DFT results

Q: What does rev-vdW-DF2 give for the elementary step W(CH2)* + * → W* + CH2* on W(110)?
A: The breaking W-C bond distance at the TS is 3.13 Å, the modulus of the imaginary harmonic frequency of the transition structure on a rigid slab is 121 cm-1, the net Bader charge on the adsorbate in the activated complex is -0.97 e and the zero-point vibrational energy correction to the forward reaction barrier is -0.02 eV.